Ca2 Cu1 Pt3 in R-3m was studied in DFT-r2SCAN, where its atomic volume equals 18 Å³ per atom. Within AM05, Ge1 Si2 Sn1 in R3m (remark: doubtful: the gap is so narrow that the bands may be crossed or inverted) is found to have a calculated minimum direct energy gap of 0.052 eV. Within MACE-MPA-0 (machine-learned potential), C1 Hf3 N3 Zr1 in Pmmm is found to have a bulk elastic modulus of 285 GPa. Within DFT-HSE06, Co1 Si2 W1 Zr1 in I-4m2 ((110) biaxial strain, ε = +1.5%) is found to have a calculated VBM–CBM gap of 0.0 eV.